Compound & Case & Functional & Result \\
\hline
isolated system of one neutral molybdenum atom and one neutral technetium atom & lowest electronic state found & scalar-relativistic r²SCAN & E(HOMO) at a distance of 1.3 Å -3.27 eV; E(HOMO) at a distance of 1.4 Å -3.12 eV; E(HOMO) at a distance of 1.5 Å -2.98 eV; E(HOMO) at a distance of 1.6 Å -3.03 eV; E(HOMO) at a distance of 1.8 Å -3.38 eV; E(HOMO) at a distance of 2 Å -3.36 eV \\
isolated system of one neutral rhodium atom and one neutral bismuth atom & lowest electronic state found & scalar-relativistic r²SCAN & E(HOMO) at a distance of 0.9 Å -5.03 eV; E(HOMO) at a distance of 1 Å -4.98 eV; E(HOMO) at a distance of 1.1 Å -4.89 eV; E(HOMO) at a distance of 1.2 Å -4.68 eV; E(HOMO) at a distance of 1.3 Å -4.63 eV; E(HOMO) at a distance of 1.4 Å -4.23 eV \\
an isolated pair of neutral He atoms & lowest electronic state found & scalar-relativistic r²SCAN & E(HOMO) at a distance of 0.25 Å -4.84 eV; E(HOMO) at a distance of 0.3 Å -4.40 eV; E(HOMO) at a distance of 0.35 Å -4.15 eV; E(HOMO) at a distance of 0.4 Å -3.67 eV; E(HOMO) at a distance of 0.45 Å -3.74 eV; E(HOMO) at a distance of 0.5 Å -4.11 eV \\
isolated system of one neutral manganese atom and one neutral rubidium atom & lowest electronic state found & scalar-relativistic r²SCAN & E(HOMO) at a distance of 3.25 Å -2.49 eV; E(HOMO) at a distance of 3.5 Å -2.52 eV \\
isolated system of one neutral lithium atom and one neutral sulfur atom & lowest electronic state found & scalar-relativistic r²SCAN & E(HOMO) at a distance of 1.2 Å -5.63 eV; E(HOMO) at a distance of 1.3 Å -6.35 eV; E(HOMO) at a distance of 1.4 Å -6.09 eV; E(HOMO) at a distance of 1.5 Å -5.86 eV; E(HOMO) at a distance of 1.6 Å -5.66 eV \\
an isolated pair of neutral K and Ba atoms & lowest electronic state found & scalar-relativistic r²SCAN & E(HOMO) at a distance of 3.25 Å -2.27 eV; E(HOMO) at a distance of 3.5 Å -2.12 eV; E(HOMO) at a distance of 3.75 Å -2.36 eV \\
isolated system of one neutral boron atom and one neutral chromium atom & lowest electronic state found & scalar-relativistic r²SCAN & E(HOMO) at a distance of 0.1 Å -2.51 eV; E(HOMO) at a distance of 0.125 Å -4.85 eV; E(HOMO) at a distance of 0.15 Å -4.90 eV; E(HOMO) at a distance of 0.2 Å -4.96 eV; E(HOMO) at a distance of 0.25 Å -4.98 eV; E(HOMO) at a distance of 0.3 Å -4.62 eV \\
isolated system of one neutral potassium atom and one neutral zinc atom & lowest electronic state found & scalar-relativistic r²SCAN & E(HOMO) at a distance of 1.1 Å -2.56 eV; E(HOMO) at a distance of 1.2 Å -2.54 eV; E(HOMO) at a distance of 1.3 Å -2.50 eV; E(HOMO) at a distance of 1.4 Å -2.45 eV; E(HOMO) at a distance of 1.5 Å -2.38 eV; E(HOMO) at a distance of 1.6 Å -2.31 eV \\
isolated system of one neutral sulfur atom and one neutral cesium atom & lowest electronic state found & scalar-relativistic r²SCAN & E(HOMO) at a distance of 0.25 Å -3.62 eV; E(HOMO) at a distance of 0.3 Å -3.34 eV; E(HOMO) at a distance of 0.35 Å -3.19 eV; E(HOMO) at a distance of 0.4 Å -2.85 eV; E(HOMO) at a distance of 0.45 Å -2.85 eV; E(HOMO) at a distance of 0.5 Å -3.99 eV \\
an isolated pair of neutral H and W atoms & lowest electronic state found & scalar-relativistic r²SCAN & E(HOMO) at a distance of 0.7 Å -4.06 eV; E(HOMO) at a distance of 0.8 Å -4.04 eV; E(HOMO) at a distance of 0.9 Å -4.06 eV; E(HOMO) at a distance of 1 Å -4.10 eV; E(HOMO) at a distance of 1.1 Å -4.17 eV; E(HOMO) at a distance of 1.2 Å -4.25 eV \\
isolated system of one neutral phosphorus atom and one neutral cesium atom & lowest electronic state found & scalar-relativistic r²SCAN & E(HOMO) at a distance of 2 Å -4.05 eV; E(HOMO) at a distance of 2.2 Å -3.88 eV; E(HOMO) at a distance of 2.4 Å -3.54 eV; E(HOMO) at a distance of 2.6 Å -3.24 eV \\
an isolated pair of neutral P and Zr atoms & lowest electronic state found & scalar-relativistic r²SCAN & E(HOMO) at a distance of 1.1 Å -3.68 eV; E(HOMO) at a distance of 1.2 Å -3.25 eV; E(HOMO) at a distance of 1.3 Å -2.77 eV; E(HOMO) at a distance of 1.4 Å -3.54 eV; E(HOMO) at a distance of 1.5 Å -3.68 eV; E(HOMO) at a distance of 1.6 Å -3.86 eV \\
isolated system of one neutral zinc atom and one neutral rhodium atom & lowest electronic state found & scalar-relativistic r²SCAN & E(HOMO) at a distance of 1.3 Å -4.05 eV; E(HOMO) at a distance of 1.4 Å -4.43 eV; E(HOMO) at a distance of 1.5 Å -4.52 eV; E(HOMO) at a distance of 1.6 Å -4.19 eV; E(HOMO) at a distance of 1.8 Å -4.14 eV; E(HOMO) at a distance of 2 Å -4.12 eV \\
isolated system of one neutral boron atom and one neutral cesium atom & lowest electronic state found & scalar-relativistic r²SCAN & E(HOMO) at a distance of 0.2 Å -2.31 eV; E(HOMO) at a distance of 0.25 Å -2.99 eV; E(HOMO) at a distance of 0.3 Å -2.38 eV; E(HOMO) at a distance of 0.35 Å -2.86 eV; E(HOMO) at a distance of 0.4 Å -2.20 eV; E(HOMO) at a distance of 0.5 Å -2.89 eV \\
isolated system of one neutral silicon atom and one neutral zirconium atom & lowest electronic state found & scalar-relativistic r²SCAN & E(HOMO) at a distance of 0.2 Å -2.73 eV; E(HOMO) at a distance of 0.25 Å -5.93 eV; E(HOMO) at a distance of 0.3 Å -5.18 eV; E(HOMO) at a distance of 0.35 Å -4.52 eV; E(HOMO) at a distance of 0.4 Å -3.96 eV; E(HOMO) at a distance of 0.45 Å -3.32 eV \\
an isolated pair of neutral H and Rb atoms & lowest electronic state found & scalar-relativistic r²SCAN & E(HOMO) at a distance of 0.25 Å -3.51 eV; E(HOMO) at a distance of 0.3 Å -3.51 eV; E(HOMO) at a distance of 0.35 Å -3.51 eV; E(HOMO) at a distance of 0.4 Å -3.48 eV; E(HOMO) at a distance of 0.45 Å -3.43 eV; E(HOMO) at a distance of 0.5 Å -3.36 eV \\